DFT results

r2SCAN+rVV10 predicts that Rb2STeTl (space group P2_1/m) has an interband ε2 (0.5 eV) of 0.80, an interband ε2 (0.75 eV) of 0.69, an interband ε2 (1 eV) of 0.00, an interband ε2 (1.25 eV) of 0.06, an interband ε2 (1.5 eV) of 0.60 and an interband ε2 (2 eV) of 1.1.
r2SCAN + SOC predicts that AlF6LiRb2 (space group R-3m) has a valence spin splitting of 0.00 meV, a valence spin splitting coefficient α of 0.00 eV Å, a conduction spin splitting of 0.00 meV and a conduction spin splitting coefficient α of 0.00 eV Å.
r2SCAN+rVV10 predicts that Ce3GeS8Tl3 (space group R-3m) has a magnetisation of 0.028 T and a spin polarisation at Fermi level of 100 %.
DFT-r2SCAN predicts that GePdZr4 (space group P4/mcc) has a volume of 20 Å³ per atom.
DFT-r2SCAN gives Ba2Ge4MgPt3 (space group P-4m2) a colour CIELAB (L*) of 76, a colour CIELAB (a*) of 0.00, a colour CIELAB (b*) of 13 and a colour CIELAB (C*) of 13.
DFT-r2SCAN gives HfScZn6 (space group Amm2) a states at Fermi level with spin-orbit coupling of 0.37 per eV per atom and a cohesive energy with spin-orbit coupling of 2.64 eV/atom.
r2SCAN+rVV10 predicts that PoTb (space group Fm-3m) has a wavelength (dip in reflectance) of 510 nm and a reflectance (dip in reflectance) of 13 %.
r2SCAN+rVV10 gives Se2SnSr (space group P2_1/m) a distance to the next valence band of 0.09 eV.
DFT-r2SCAN predicts that Al6Rh5 (space group Immm) (remark: metallic, and in good metals electrons carry most of the heat) has a bulk over shear modulus of 1.87, a longitudinal sound speed of 6.61 km/s, a transverse sound speed of 3.69 km/s, a mean sound speed of 4.11 km/s, a Debye temperature of 507 K and a minimum lattice thermal conductivity of 1.3 W/(m K).
DFT-r2SCAN predicts that C2Hf3Rh2 (space group I4/mmm) (remark: metallic, and in good metals electrons carry most of the heat) has a bulk over shear modulus of 1.85, a longitudinal sound speed of 5.44 km/s, a transverse sound speed of 3.05 km/s, a mean sound speed of 3.39 km/s, a Debye temperature of 417 K and a minimum lattice thermal conductivity of 1.1 W/(m K).
DFT-r2SCAN gives Pt4CuGa (space group C2/m) an elastic constant (C46) of 8.4 GPa.
DFT-r2SCAN gives Hf5In2C3 (space group R-3m) a volume of 17 Å³ per atom.
DFT-r2SCAN predicts that Au3Cr2Pd4 (space group C2/m) has a states at Fermi level with spin-orbit coupling of 0.54 per eV per atom.
DFT-r2SCAN predicts that Ir2Nb3Rh (space group P4/mmm) has a shear modulus of 99.2 GPa, a Young's modulus of 264 GPa, a Poisson ratio of 0.33, a density of 13.4 g/cm³, a hydrostatic bulk modulus of 261 GPa and a universal anisotropy index of 1.1.
r2SCAN+U predicts that AcO6PuRb2 (space group Fm-3m) has an energy above hull of 1 meV/atom and a density of 6.84 g/cm³.
DFT-r2SCAN gives Co3Ir3Ni2 (space group C2/m) (remark: metallic, and in good metals electrons carry most of the heat) a bulk over shear modulus of 1.98, a longitudinal sound speed of 5.01 km/s, a transverse sound speed of 2.75 km/s, a mean sound speed of 3.07 km/s, a Debye temperature of 396 K and a minimum lattice thermal conductivity of 1.1 W/(m K).